Relaxed structures from a DFT study of NiCl adsorbed on Ni-terminated δ-Ni2Si(100) (axes b < a < c) precovered with 22.9 Ni per nm²

They can include metastable forms and reference structures, such as a clean host or a free molecule. Learned potentials proposed many of the starting structures, and made any amorphous part.

A slab (ClNi73Si24, net moment 11.3 μB), relaxed in rev-vdW-DF2 with the first 32 atoms held:
98
Lattice="10.2355 0 0 -0.551 10.2207 0 0 0 25" pbc="T T F"
Ni 0.311 1.679 6
Ni 7.85 4.234 6
Ni 5.154 6.789 6
Ni 2.457 9.344 6
Ni 4.737 0.949 6.646
Ni 2.041 3.504 6.646
Ni 9.58 6.059 6.646
Ni 6.883 8.614 6.646
Si 9.008 0.055 6.872
Si 6.311 2.61 6.872
Si 3.615 5.165 6.872
Si 0.918 7.72 6.872
Si 2.542 1.332 7.232
Si -0.155 3.887 7.232
Si 7.384 6.443 7.232
Si 4.687 8.998 7.232
Ni 8.507 2.226 7.459
Ni 5.81 4.782 7.459
Ni 3.114 7.337 7.459
Ni 0.417 9.892 7.459
Ni 6.777 0.401 8.104
Ni 4.081 2.956 8.104
Ni 1.384 5.511 8.104
Ni 8.923 8.067 8.104
Ni 0.762 2.154 8.508
Ni 8.3 4.709 8.508
Ni 5.604 7.264 8.508
Ni 2.907 9.819 8.508
Ni 9.268 0.329 9.154
Ni 6.571 2.884 9.154
Ni 3.874 5.439 9.154
Ni 1.178 7.994 9.154
Si 4.98 1.208 9.35
Si 2.281 3.763 9.355
Si 9.83 6.314 9.355
Si 7.129 8.877 9.361
Si 6.075 5.057 9.712
Si 3.375 7.606 9.749
Si 0.673 10.163 9.744
Si 8.758 2.5 9.754
Ni 2.787 1.597 10.015
Ni 0.086 4.142 10.029
Ni 7.64 6.708 9.999
Ni 4.934 9.259 10.008
Ni 1.831 5.977 10.547
Ni 7.218 0.869 10.557
Ni 4.538 3.441 10.552
Ni 9.366 8.536 10.559
Ni 0.337 1.7 10.985
Ni 7.838 4.28 10.993
Ni 5.194 6.772 10.983
Ni 2.484 9.377 10.981
Ni 4.724 0.958 11.628
Ni 2.03 3.495 11.633
Ni 9.586 6.042 11.635
Ni 6.864 8.605 11.64
Si 9 0.052 11.888
Si 6.307 2.624 11.875
Si 3.635 5.165 11.88
Si 0.918 7.72 11.874
Ni 8.531 2.263 12.329
Ni 3.15 7.374 12.333
Ni 0.435 9.912 12.346
Si 2.578 1.379 12.428
Si 7.435 6.473 12.365
Si 4.72 9.07 12.39
Si -0.093 3.942 12.456
Ni 5.845 4.813 12.517
Ni 6.871 0.488 12.983
Ni 4.156 3.063 12.955
Ni 1.514 5.614 12.958
Ni 8.982 8.158 12.983
Ni 5.454 7.137 13.441
Ni 0.581 1.968 13.497
Ni 8.152 4.523 13.508
Ni 2.732 9.645 13.497
Ni 9.189 0.251 14.141
Ni 6.487 2.842 14.111
Ni 3.856 5.374 14.127
Ni 1.136 7.916 14.118
Ni 4.885 1.168 14.265
Ni 2.213 3.693 14.287
Ni 9.796 6.22 14.267
Ni 7.05 8.811 14.438
Ni 2.69 1.516 14.748
Ni 7.611 6.619 14.659
Ni 4.836 9.247 14.708
Ni 8.685 2.435 14.786
Ni 0.026 4.055 14.775
Ni 3.329 7.545 14.829
Ni 0.606 10.083 14.796
Ni 6.035 4.956 15.03
Ni 7.048 0.775 15.304
Ni 4.352 3.257 15.292
Ni 1.717 5.83 15.284
Ni 9.267 8.361 15.296
Ni 5.534 7.267 15.812
Cl 5.958 5.585 17.152

A slab (ClNi73Si24, net moment 11.3 μB), relaxed in rev-vdW-DF2 with the first 32 atoms held:
98
Lattice="10.2355 0 0 -0.551 10.2207 0 0 0 25" pbc="T T F"
Ni 0.311 1.679 6
Ni 7.85 4.234 6
Ni 5.154 6.789 6
Ni 2.457 9.344 6
Ni 4.737 0.949 6.646
Ni 2.041 3.504 6.646
Ni 9.58 6.059 6.646
Ni 6.883 8.614 6.646
Si 9.008 0.055 6.872
Si 6.311 2.61 6.872
Si 3.615 5.165 6.872
Si 0.918 7.72 6.872
Si 2.542 1.332 7.232
Si -0.155 3.887 7.232
Si 7.384 6.443 7.232
Si 4.687 8.998 7.232
Ni 8.507 2.226 7.459
Ni 5.81 4.782 7.459
Ni 3.114 7.337 7.459
Ni 0.417 9.892 7.459
Ni 6.777 0.401 8.104
Ni 4.081 2.956 8.104
Ni 1.384 5.511 8.104
Ni 8.923 8.067 8.104
Ni 0.762 2.154 8.508
Ni 8.3 4.709 8.508
Ni 5.604 7.264 8.508
Ni 2.907 9.819 8.508
Ni 9.268 0.329 9.154
Ni 6.571 2.884 9.154
Ni 3.874 5.439 9.154
Ni 1.178 7.994 9.154
Si 4.984 1.211 9.361
Si 2.283 3.763 9.35
Si 9.82 6.318 9.355
Si 7.134 8.87 9.355
Si 8.763 2.497 9.743
Si 3.379 7.612 9.712
Si 0.678 10.161 9.749
Si 6.062 5.056 9.754
Ni 2.788 1.593 10.009
Ni 0.091 4.152 10.015
Ni 7.625 6.697 10.03
Ni 4.944 9.263 9.999
Ni 9.37 8.532 10.547
Ni 7.221 0.87 10.559
Ni 4.521 3.424 10.557
Ni 1.842 5.996 10.552
Ni 0.339 1.712 10.981
Ni 7.876 4.255 10.985
Ni 5.141 6.836 10.993
Ni 2.498 9.327 10.983
Ni 4.719 0.94 11.64
Ni 2.028 3.513 11.628
Ni 9.569 6.05 11.633
Ni 6.89 8.597 11.635
Si 9.008 0.055 11.875
Si 6.304 2.607 11.888
Si 3.611 5.18 11.876
Si 0.939 7.72 11.88
Ni 8.525 2.246 12.346
Ni 5.836 4.818 12.328
Ni 0.454 9.93 12.332
Si 2.575 1.405 12.391
Si -0.118 3.934 12.428
Si 4.738 9.028 12.365
Si 7.447 6.498 12.457
Ni 3.149 7.368 12.518
Ni 6.837 0.492 12.983
Ni 4.175 3.044 12.983
Ni 1.459 5.618 12.955
Ni 9.053 8.17 12.958
Ni 2.757 9.692 13.44
Ni 0.587 1.979 13.497
Ni 8.12 4.522 13.497
Ni 5.455 7.078 13.508
Ni 9.226 0.25 14.118
Ni 6.492 2.806 14.141
Ni 3.79 5.397 14.112
Ni 1.16 7.929 14.127
Ni 2.188 3.723 14.265
Ni 9.752 6.249 14.286
Ni 7.1 8.775 14.267
Ni 4.904 1.145 14.437
Ni 2.691 1.581 14.709
Ni -0.006 4.071 14.748
Ni 4.915 9.174 14.659
Ni 8.696 2.418 14.796
Ni 5.987 4.989 14.786
Ni 7.565 6.61 14.776
Ni 0.632 10.1 14.828
Ni 3.339 7.51 15.032
Ni 7.121 0.695 15.296
Ni 4.351 3.33 15.304
Ni 1.655 5.812 15.291
Ni 9.256 8.385 15.285
Ni 2.837 9.821 15.812
Cl 3.265 8.141 17.154

A slab (ClNi73Si24, net moment 11.4 μB), relaxed in rev-vdW-DF2 with the first 32 atoms held:
98
Lattice="10.2355 0 0 -0.551 10.2207 0 0 0 25" pbc="T T F"
Ni 0.311 1.679 6
Ni 7.85 4.234 6
Ni 5.154 6.789 6
Ni 2.457 9.344 6
Ni 4.737 0.949 6.646
Ni 2.041 3.504 6.646
Ni 9.58 6.059 6.646
Ni 6.883 8.614 6.646
Si 9.008 0.055 6.872
Si 6.311 2.61 6.872
Si 3.615 5.165 6.872
Si 0.918 7.72 6.872
Si 2.542 1.332 7.232
Si -0.155 3.887 7.232
Si 7.384 6.443 7.232
Si 4.687 8.998 7.232
Ni 8.507 2.226 7.459
Ni 5.81 4.782 7.459
Ni 3.114 7.337 7.459
Ni 0.417 9.892 7.459
Ni 6.777 0.401 8.104
Ni 4.081 2.956 8.104
Ni 1.384 5.511 8.104
Ni 8.923 8.067 8.104
Ni 0.762 2.154 8.508
Ni 8.3 4.709 8.508
Ni 5.604 7.264 8.508
Ni 2.907 9.819 8.508
Ni 9.268 0.329 9.154
Ni 6.571 2.884 9.154
Ni 3.874 5.439 9.154
Ni 1.178 7.994 9.154
Si 4.971 1.21 9.385
Si 2.292 3.749 9.402
Si 9.822 6.331 9.374
Si 7.139 8.873 9.372
Si 8.748 2.513 9.718
Si 3.384 7.595 9.716
Si 6.072 5.064 9.755
Si 0.681 10.16 9.758
Ni 0.108 4.169 9.994
Ni 4.952 9.269 10.006
Ni 2.767 1.562 10.056
Ni 7.632 6.71 10.051
Ni 4.507 3.42 10.52
Ni 7.251 0.852 10.562
Ni 1.822 6.002 10.58
Ni 9.373 8.55 10.565
Ni 0.266 1.755 10.93
Ni 7.921 4.281 10.973
Ni 5.172 6.857 10.99
Ni 2.556 9.297 10.966
Ni 4.653 0.935 11.664
Ni 2.035 3.394 11.689
Ni 9.588 6.098 11.664
Ni 6.917 8.628 11.661
Si 6.282 2.6 11.8
Si 3.609 5.148 11.849
Si 0.952 7.748 11.945
Si 9.053 0.099 11.982
Ni 0.567 10.031 12.174
Si -0.135 3.943 12.348
Ni 5.885 4.852 12.272
Ni 8.466 2.283 12.356
Ni 3.145 7.309 12.415
Si 4.739 9.025 12.389
Si 7.483 6.562 12.511
Si 2.675 1.447 12.936
Ni 4.236 3.14 12.937
Ni 6.84 0.491 12.971
Ni 1.484 5.502 13.003
Ni 9.117 8.275 13.004
Ni 0.482 1.952 13.38
Ni 8.132 4.553 13.494
Ni 5.433 7.066 13.511
Ni 2.741 9.559 13.501
Ni 6.473 2.814 14.049
Ni 3.773 5.294 14.129
Ni 4.816 1.146 14.205
Ni 1.156 7.853 14.204
Ni 9.146 0.308 14.269
Ni 9.747 6.24 14.297
Ni 7.059 8.794 14.3
Ni 2.252 3.418 14.366
Ni 0.61 10.071 14.623
Ni 0.048 4.06 14.668
Ni 4.848 9.195 14.705
Ni 8.625 2.496 14.843
Ni 5.999 4.979 14.764
Ni 7.558 6.63 14.812
Ni 3.354 7.478 14.869
Ni 6.98 0.76 15.287
Ni 4.445 3.241 15.309
Ni 1.704 5.738 15.306
Ni 9.242 8.385 15.323
Ni 2.866 1.282 15.4
Ni 0.504 1.928 15.75
Cl 1.875 1.462 17.384

A slab (ClNi73Si24, net moment 11.3 μB), relaxed in rev-vdW-DF2 with the first 32 atoms held:
98
Lattice="10.2355 0 0 -0.551 10.2207 0 0 0 25" pbc="T T F"
Ni 0.311 1.679 6
Ni 7.85 4.234 6
Ni 5.154 6.789 6
Ni 2.457 9.344 6
Ni 4.737 0.949 6.646
Ni 2.041 3.504 6.646
Ni 9.58 6.059 6.646
Ni 6.883 8.614 6.646
Si 9.008 0.055 6.872
Si 6.311 2.61 6.872
Si 3.615 5.165 6.872
Si 0.918 7.72 6.872
Si 2.542 1.332 7.232
Si -0.155 3.887 7.232
Si 7.384 6.443 7.232
Si 4.687 8.998 7.232
Ni 8.507 2.226 7.459
Ni 5.81 4.782 7.459
Ni 3.114 7.337 7.459
Ni 0.417 9.892 7.459
Ni 6.777 0.401 8.104
Ni 4.081 2.956 8.104
Ni 1.384 5.511 8.104
Ni 8.923 8.067 8.104
Ni 0.762 2.154 8.508
Ni 8.3 4.709 8.508
Ni 5.604 7.264 8.508
Ni 2.907 9.819 8.508
Ni 9.268 0.329 9.154
Ni 6.571 2.884 9.154
Ni 3.874 5.439 9.154
Ni 1.178 7.994 9.154
Si 4.981 1.202 9.36
Si 2.279 3.754 9.357
Si 9.82 6.316 9.356
Si 7.128 8.875 9.37
Si 8.762 2.499 9.745
Si 6.071 5.056 9.742
Si 3.375 7.615 9.739
Si 0.675 10.16 9.745
Ni 2.786 1.585 10.029
Ni 0.086 4.145 10.028
Ni 7.634 6.707 10.022
Ni 4.937 9.262 10.03
Ni 4.541 3.394 10.532
Ni 1.801 5.996 10.525
Ni 7.224 0.872 10.557
Ni 9.369 8.539 10.558
Ni 0.335 1.7 10.979
Ni 7.87 4.27 10.986
Ni 5.199 6.836 10.974
Ni 2.49 9.367 10.99
Ni 4.731 0.943 11.649
Ni 2.025 3.482 11.636
Ni 9.569 6.052 11.642
Si 3.614 5.165 11.707
Ni 6.879 8.614 11.656
Si 9.016 0.061 11.891
Si 6.315 2.619 11.888
Si 0.924 7.723 11.888
Ni 8.54 2.268 12.335
Ni 5.827 4.824 12.341
Ni 3.158 7.363 12.338
Ni 0.458 9.925 12.343
Si 7.44 6.5 12.438
Si 2.599 1.389 12.453
Si -0.105 3.946 12.457
Si 4.743 9.065 12.456
Ni 1.478 5.612 12.931
Ni 6.881 0.518 12.978
Ni 4.188 3.061 12.976
Ni 9.03 8.171 12.978
Ni 0.58 1.963 13.494
Ni 8.113 4.54 13.509
Ni 5.454 7.109 13.492
Ni 2.747 9.632 13.509
Ni 3.802 5.35 13.903
Ni 9.203 0.259 14.145
Ni 6.474 2.843 14.132
Ni 1.147 7.902 14.139
Ni 2.193 3.669 14.241
Ni 4.901 1.135 14.293
Ni 9.771 6.227 14.289
Ni 7.059 8.804 14.316
Ni 7.573 6.629 14.748
Ni 2.706 1.51 14.754
Ni 8.678 2.435 14.786
Ni 0.012 4.059 14.768
Ni 5.96 5.034 14.827
Ni 3.361 7.501 14.832
Ni 4.862 9.186 14.777
Ni 0.616 10.079 14.793
Ni 7.066 0.74 15.298
Ni 1.739 5.792 15.281
Ni 9.246 8.373 15.294
Ni 4.341 3.284 15.377
Ni 3.99 5.661 16.208
Cl 4.371 3.952 17.494
